{"compound": "Ti at the Cu(111)/W(110) coincidence interface", "system": "most favourable solute site, one atom per 1.11 nm² of interface, 10:8 surface-cell matching, twisted by 5.3°, W lattice strained -0.3% and -2.3%", "method": "DFT-r2SCAN", "remark": "an idealized interface, with no sites tried inside the W", "nearest Cu neighbour distance from the Ti solute [angstrom]": 2.50, "nearest W neighbour distance from the Ti solute [angstrom]": 2.67, "Bader charge of solute Ti [e]": 1.32, "magnetic moment of the Ti solute (Hirshfeld) [μ_B]": 0.00, "site volume of the Ti solute from Voronoi tessellation [Å^3]": 13.2}